{"compound": "Ag₂GaGeTe₄", "space_group": "#82", "system": "iron replacing gallium, 1 in 4", "method": "HSE06", "M_tot per cell [μ_B]": 1.791, "largest local magnetic moment (spin contribution) [μ_B]": 3.333}
{"compound": "LaY2Ga3N6", "space_group": "C2", "method": "WC", "theoretical energy gap [eV]": 2.41}
{"compound": "ordered In₀.₂Al₀.₈As₀.₈Sb₀.₂", "space_group": "#8", "method": "LAK", "mean atomic volume [Å³/atom]": 26.2}
{"compound": "ordered In₁.₅Al₁.₅N₂P", "space_group": "#1", "system": "neutral vacancy on the nitrogen sublattice (next to 1 Al), 24-atom cell", "method": "optB88-vdW", "theoretical highest occupied to lowest unoccupied eigenvalue gap [eV]": 0.000}
{"compound": "IrPTe", "space_group": "#14", "method": "r2SCAN", "electron effective mass [m₀]": 0.73}
{"compound": "Ti9Ge2Te16", "space_group": "C2/m", "system": "middle pair", "method": "r2SCAN", "remark": "doubtful: it includes the strain energy of another functional's geometry", "pair interaction energy (negative = attractive) [eV]": 0.083}
{"compound": "Cs₂Te₃ (110)", "space_group": "#36", "system": "20.6 Å film", "method": "HSE06@PBE", "theoretical energy gap [eV]": 1.32}
{"compound": "ScAgTe₂ (11-20)", "space_group": "#160", "system": "4.2 Å film", "method": "PBEsol", "surface formation energy [J m⁻²]": 0.35}
{"compound": "TiTa2Se4", "space_group": "C2/m", "system": "(010) surface, 8.5 Å film", "method": "BEEF-vdW", "magnetic moment per atom [μ_B/atom]": 0.19}
{"compound": "corundum-type Ga₂O₃", "system": "gold replacing gallium, 1 in 16", "method": "HSE06", "a [Å]": 5.017, "lattice parameter c [Å]": 13.53, "average distance from the dopant site to its 6 nearest neighbors [Å]": 2.149, "ΔV_atom/V_atom [%]": 2.145}
{"compound": "NiS2", "system": "Ir substituting for Ni in a sheet, 1 in 8", "method": "r2SCAN", "electron work function [eV]": 5.38}
{"compound": "VRu4Ge3", "space_group": "I4/mmm", "system": "(100) surface, 4.2 Å film", "method": "PET-OMat-S (machine-learned potential)", "surface formation energy [J m⁻²]": 1.45}
{"compound": "Co5NiB2", "space_group": "Pmn21", "system": "P substituting for B (site 2 of 2), 1 in 8", "method": "r2SCAN", "remark": "doubtful", "substitution energy [eV]": -0.09}
{"compound": "Ti7Mn2", "space_group": "C2/m", "method": "PBEsol", "remark": "without LO-TO splitting", "ω_max(Γ) [cm⁻¹]": 302}
{"compound": "Mg₃BN₃ (110)", "space_group": "#123", "system": "4.4 Å film", "method": "LDA", "E_vac − E_CBM [eV]": 3.51}
{"compound": "ZrPd2Au", "space_group": "I4/mmm", "system": "Cu substituting for Pd, 1 in 16", "method": "PBEsol", "substitution energy [eV]": 1.05}
{"compound": "ScBr₂I", "space_group": "#12", "system": "2D sheet, 1 layer", "method": "HSE06+D3", "valence band maximum below the vacuum level [eV]": 7.50}
{"compound": "BaCaZn (110)", "space_group": "#12", "system": "8.5 Å film", "method": "SCAN+rVV10", "electron work function [eV]": 2.34}
{"compound": "La3AlO", "space_group": "Pm-3m", "method": "AM05", "density of states within about 0.4 eV of the Fermi energy [states/eV per atom]": 0.705}
{"compound": "CaRuNiSi₂", "space_group": "#119", "system": "zirconium replacing calcium, 1 in 5", "method": "HSE06", "density of states within about 0.4 eV of the Fermi energy [states/eV per atom]": 0.293}
{"compound": "Zr₆TeSSe₁₀", "space_group": "#1", "method": "MACE-MPA-0 (machine-learned potential)", "remark": "doubtful: it includes the strain energy of another functional's geometry", "enthalpy of formation [eV per atom]": -1.31}
{"compound": "In₅GaTeSe₅", "space_group": "#8", "method": "rVV10", "enthalpy of formation [eV per atom]": -0.44}
{"compound": "Ti6VMoC6N2", "space_group": "Pm", "method": "r2SCAN", "average distance from Mo to its 6 nearest neighbors [Å]": 2.152, "average distance from V to its 6 nearest neighbors [Å]": 2.116}
{"compound": "Pt₅GaBi", "space_group": "#123", "system": "tin replacing bismuth, 1 in 4", "method": "PBEsol", "density of states within about 0.4 eV of the Fermi energy [states/eV per atom]": 0.399}
{"compound": "V₃CoGaSe₈", "space_group": "#160", "system": "phosphorus replacing selenium (next to 1 Ga and 3 V), 1 in 16", "method": "PBEsol", "a [Å]": 7.006, "lattice parameter c [Å]": 17.16, "average distance from the dopant site to its 4 nearest neighbors [Å]": 2.447, "ΔV_atom/V_atom [%]": -0.780}
{"compound": "AgAlS₂", "space_group": "#156", "system": "chromium replacing silver, 1 in 9", "method": "HSE06", "remark": "doubtful: it includes the strain energy of another functional's geometry", "substitution energy [eV]": -0.23}
{"compound": "Sc₂Cu₂Sn (101)", "space_group": "#127", "system": "4.7 Å film", "method": "HSE06", "remark": "doubtful: it includes the strain energy of another functional's geometry", "surface formation energy [J m⁻²]": 1.47}
{"compound": "Ti₂PBi (11-20)", "space_group": "#194", "system": "9.1 Å film", "method": "HSE06", "electron work function [eV]": 4.27}
{"compound": "Nb₄VRu", "space_group": "#123", "method": "r2SCAN+SOC", "density of states within about 0.2 eV of the Fermi energy [states/eV per atom]": 0.881}
{"compound": "Hf₂CuGa", "space_group": "#225", "method": "SevenNet-l3i5 (machine-learned potential)", "enthalpy of formation [eV per atom]": -0.29}
{"compound": "Li₂TlAsS₄ (100)", "space_group": "#121", "system": "16.5 Å film", "method": "HSE12+SOC", "theoretical energy gap [eV]": 2.76}
{"compound": "Pu₃Si₂", "space_group": "#127", "system": "gallium replacing silicon, 1 in 12", "method": "r2SCAN", "density of states within about 0.4 eV of the Fermi energy [states/eV per atom]": 1.568, "spin polarization ratio near the Fermi energy [%]": 69.33, "M_tot per cell [μ_B]": 101.3, "largest local magnetic moment (spin contribution) [μ_B]": 5.460}